Calculated properties

1. LiNi₄Cu₇ intermetallic (space group P-1): DFT (r2SCAN) (remark: +2.52 eV and +2.45 eV on other faces) adsorption energy of OOH by r2SCAN 2.83 eV
2. CaPd4Au3 (space group Pmma): DFT (r2SCAN) (remark: +2.83 eV and +2.34 eV on other faces) adsorption energy of OOH by r2SCAN 2.68 eV
3. hcp elemental silver (space group P6₃/mmc), (0001) slab, slab: large: DFT (r2SCAN) adsorption energy of OOH by r2SCAN 3.86 eV
4. La₃Au₉In₂ intermetallic (space group Immm), (123) slab, slab: large: DFT (r2SCAN) adsorption energy of OOH by r2SCAN 2.015 eV